DFT results

Task: estimate the r2SCAN meta-GGA result for BaPdInSn intermetallic [R3m, no. 160].
Answer: formation enthalpy -0.66 eV per atom

Task: estimate the r2SCAN+U result for YW2MoO8 (yttrium tungsten molybdenum oxide) [P2/c, no. 13].
Answer: formation enthalpy -2.49 eV per atom

Task: estimate the r2SCAN meta-GGA result for YbRhF6 (ytterbium rhodium fluoride) [Fm-3m, no. 225].
Answer: formation enthalpy -2.90 eV per atom

Task: estimate the r2SCAN meta-GGA result for Ti6BiN [R-3m].
Answer: formation enthalpy -0.57 eV per atom